DFT results

With r2SCAN, we obtain for orthorhombic Ga3InSb3As (space group Pmm2, orthorhombic) (-0.75% [100] uniaxial strain) a longest distance from As to its first shell of neighbours of 2.541 Å and a mean transverse strain of 0.171 %.